{"formula": "Fe2Pt3MnNi2", "sg": "Pmm2", "xc": "SCAN", "remark": "not the ground state", "calculated band gap Eg [eV]": 0.0}
{"formula": "cubic strontium titanium trioxide", "case": "under uniaxial strain of +2% in the [110] direction", "xc": "r2SCAN+rVV10", "lowest zone-centre optic mode frequency (negative when imaginary) [cm⁻¹]": -132.1}
{"formula": "orthorhombic Nb2TaN3", "sg": "#38", "case": "under uniaxial strain of +2% in the [100] direction", "xc": "DFT-PBE", "V/N [Å^3/atom]": 11}
{"formula": "orthorhombic diindium trioxide", "sg": "#62", "xc": "DFT-PBE", "calculated band gap Eg [eV]": 0.4, "experiment": "In2O3 (bixbyite): optical gap 3.7 eV (onset of strong direct absorption, not the fundamental gap, optical absorption)"}
{"formula": "rhombohedral RuBiO3", "sg": "#161", "xc": "CHGNet 0.3.0 (machine-learned potential)", "remark": "doubtful: it relaxed to a cell whose proportions differ from the given one's by over 8%", "bulk modulus B0 [GPa]": 126}
{"formula": "monoclinic AlInCu2O4", "sg": "#10", "case": "(001) biaxial strain, ε = -0.8%", "xc": "hybrid DFT (HSE06)", "calculated band gap Eg [eV]": 2.4}
{"formula": "monoclinic Cd2TeSe", "sg": "#8", "xc": "DFT (r2SCAN)", "hole conductivity effective mass (directional harmonic mean) [m_e]": 0.254}
{"formula": "monoclinic In2GeHfO7", "sg": "#8", "xc": "DFT-PBE", "lowest zone-centre optic mode frequency (negative when imaginary) [cm⁻¹]": 79.22}
{"formula": "rhombohedral NbTaLi2Se6", "sg": "#146", "xc": "DFT-PBEsol", "V/N [Å^3/atom]": 21}
{"formula": "tetragonal ZrZnCu2Se4", "sg": "#121", "xc": "PET-MAD-S 1.6 (machine-learned potential)", "remark": "without LO-TO splitting", "ω_max(Γ) [cm⁻¹]": 259}
{"formula": "monoclinic GeCO4", "sg": "#9", "xc": "DFT-PBE", "average distance from the Ge site to its 5 nearest neighbors [Å]": 1.952}
{"formula": "SiGe", "sg": "R3m", "case": "+1% biaxial strain in the (11-20) plane", "xc": "DFT (r2SCAN)", "me* [m_e]": 0.28}
{"formula": "trigonal Sn3SSe5", "sg": "#156", "xc": "rev-vdW-DF2", "enthalpy of formation [eV per atom]": -0.4}
{"formula": "trigonal AlInN2", "sg": "#156", "case": "(0001) biaxial strain, ε = -1.5%", "xc": "DFT (LDA)", "ΔE vs. the undeformed cell [meV atom⁻¹]": 6.204, "average of the two in-plane principal stresses (tension taken as positive) [GPa]": -5.210}
{"formula": "hexagonal SnGe", "sg": "#186", "xc": "PET-OMAD-S (machine-learned potential)", "Hill shear modulus [GPa]": 24.44, "E_Hill [GPa]": 62.59, "single-crystal elastic constant C11 [GPa]": 79.96, "single-crystal elastic constant C12 [GPa]": 31.38, "single-crystal elastic constant C13 [GPa]": 28.51, "single-crystal elastic constant C33 [GPa]": 91.33}
{"formula": "hexagonal GaYGe", "sg": "#189", "xc": "DFT-PBEsol", "enthalpy of formation [eV per atom]": -0.6}